DFT results

Q: What does harmonic transition-state theory on optB88-vdW//rev-vdW-DF2 give for CH2NH* ⟶ CHNH* + H* at the Al-terminated (110) facet of γ-phase TiAl (remark: the same calculation in rev-vdW-DF2 missed its lab check on barriers)?
A: The log10 of the forward rate constant in s⁻¹ at 200 °C is 11.1, the log10 of the forward rate constant in s⁻¹ at 300 °C is 11.5, the log10 of the forward rate constant in s⁻¹ at 400 °C is 11.7, the log10 kb (s⁻¹ per site, unit coverages) at 300 °C is 6.8 and the base-10 logarithm of the reactive sticking coefficient at 300 °C is 0.0.

Q: What does harmonic transition-state theory on RPBE//rev-vdW-DF2 give for the (CH3)2NNH2* fragmentation step giving N(CH3)2* + NH2* on an Rh(111) slab?
A: The log10 of the forward rate constant in s⁻¹ at 200 °C is 10.8, the log10 of the forward rate constant in s⁻¹ at 300 °C is 11.2, the log10 of the forward rate constant in s⁻¹ at 400 °C is 11.6, the log10 kb (s⁻¹ per site, unit coverages) at 300 °C is 1.9 and the base-10 logarithm of the reactive sticking coefficient at 300 °C is -4.1.

Q: What does harmonic transition-state theory on RPBE//rev-vdW-DF2 give for the reaction Ti(N(CH3)2)Cp(NH)* → Ti(N(CH3)2)(Cp)* + NH* on N/Ti-terminated TiN(100)?
A: The log10 of the forward rate constant in s⁻¹ at 200 °C is -11.0, the log10 of the forward rate constant in s⁻¹ at 300 °C is -6.7, the log10 of the forward rate constant in s⁻¹ at 400 °C is -3.6 and the log10 kb (s⁻¹ per site, unit coverages) at 300 °C is 7.0.

Task: estimate the harmonic transition-state theory on optB88-vdW//rev-vdW-DF2 result for the reaction Ta((CH3)3CN)(N(CH3)2)(NH)* → Ta((CH3)3CN)(NH)* + N(CH3)2* on N-terminated ε-TaN(10-11) (remark: the same calculation in rev-vdW-DF2 missed its lab check on barriers; the saddle has no imaginary mode on a rigid slab; the barrier may be too low, as DFT didn't follow the whole path).
Answer: log10 of the forward rate constant in s⁻¹ at 200 °C 0.6, log10 of the forward rate constant in s⁻¹ at 300 °C 2.5, log10 of the forward rate constant in s⁻¹ at 400 °C 3.9 and log10 kb (s⁻¹ per site, unit coverages) at 300 °C 5.2